First-principles data

[LAK on r²SCAN geometries] amorphous In-Ga-Zn-O (In:Ga:Zn = 2:1:3), O atom (bonded to 4 In; 2.99 Å from the defect) at interstitial H (charge +1; as a hydroxyl; nearest metals Zn at 2.5 Å, Zn at 2.5 Å, Zn at 2.6 Å, In at 2.7 Å and In at 3.2 Å) (remark: such values missed their lab check; a learned potential made the glass; includes a lasting rearrangement of the glass): NQCC C_Q for ¹⁷O = 2.48 MHz
[harmonic transition-state theory on rev-vdW-DF2] surface reaction CHCC(O)CHCHCC_ads → CCCHCHCO_ads + CHC_ads over Rh(100) (remark: this method missed its lab check on barriers): log10(kf/s⁻¹) at 200 °C = 5.7, log10(kf/s⁻¹) at 300 °C = 7.1, log10(kf/s⁻¹) at 400 °C = 8.0, lg(k_rev/s⁻¹) at 300 °C, site-normalised, unit coverages = 0.9
[r2SCAN] non-crystalline In-Zn oxide of metal composition In:Zn = 1:1, In atom (bonded to 6 O; 3.96 Å from the defect) at interstitial H (charge +1; as a hydroxyl; nearest metals In at 2.6 Å, In at 2.6 Å, In at 2.8 Å, Zn at 2.9 Å and Zn at 3.1 Å) (remark: such values missed their lab check, which had only other elements; a learned potential made the glass): ¹¹⁵In nuclear quadrupole coupling constant (C_Q) = -197 MHz, asymmetry parameter of the nuclear quadrupole interaction = 0.53
[transition-state theory on RPBE//r²SCAN+rVV10] otherwise clean GaP(110), reaction Cl* + H* → HCl(g) (recombinative desorption) at two bonded surface atoms (Ga-Cl and P-H), lateral cell size 1.25 nm² (remark: r2SCAN+rVV10 missed its lab check on barriers): decadic logarithm of the unimolecular rate constant in s⁻¹ for barrier crossing at 400 °C = 3.4, decadic logarithm of the unimolecular rate constant in s⁻¹ for barrier crossing at 550 °C = 5.1, decadic logarithm of the unimolecular rate constant in s⁻¹ for barrier crossing at 700 °C = 6.3
[RPBE] Co monomer on Al(110) (remark: the same calculation in r2SCAN+rVV10 missed its lab check on metal adatoms; the adatom is metastable, as it's lower once it enters or rearranges the surface): atomic adsorption energy with respect to the isolated atom (negative means binding) = -4.432 eV
[PBE0-D3(BJ)/SMD//B3LYP-D4] Si–Si bond cleavage in the silicon cluster model SiH3-SiH3 by OH⁻ in aqueous solution, 6 additional explicit water molecules, 1 M etchant, associative mechanism (remark: this method missed its lab check): free energy of the pre-reaction complex with respect to the isolated reactants at 25 °C = 25.4 kJ/mol, Gibbs free energy difference ΔG at 25 °C of transition state 1 (Si-O formation accompanied by H transfer) with respect to the sum of the isolated reactants = 49.3 kJ/mol, Gibbs energy change from the separated reactants to the first intermediate (adduct) at 25 °C = 40.4 kJ/mol, free energy of the Si–Si cleavage transition state TS2 at 25 °C relative to the reactants at infinite separation = 48.2 kJ/mol, ΔG(IM2) relative to isolated reactants (bond cleaved, new group on central atom, T = 25 °C) = 32.1 kJ/mol, free energy of the H-transfer transition state TS3 relative to the isolated reactants at 25 °C = 29.2 kJ/mol
[optB88-vdW on rev-vdW-DF2 geometries] clean Pt(111), ordered monolayer of the alcohol C8H18O (R-OH → RO* + ½ H2, R = octyl) (remark: this kind of calculation missed its lab check): coverage Γ of lowest E per molecule (tested at 3.75, 4.28 and 5) = 3.75 molecules/nm²
[PBEsol on HSE06 geometries] hexagonal La2O3 in P-3m1, Y on La's site, charge +1, spin 1/2, about C1 symmetry, nucleus: La with 7 O at 2.30 to 2.85 Å, 2.85 Å from the atom with the most spin (remark: the isotropic part lacks core polarization): isotropic hyperfine constant a_iso of ¹³⁹La = -18.8 MHz, anisotropic HF constant b of ¹³⁹La (defined by A∥ = a + 2b) = 7.18 MHz